Mg2ZnCdS4 (space group No. 82) | DFT (PBEsol) | mean electron effective mass: 0.21 m_e
SrLa2SnO6 (space group No. 146) | r2SCAN meta-GGA | mean electron effective mass: 0.56 m_e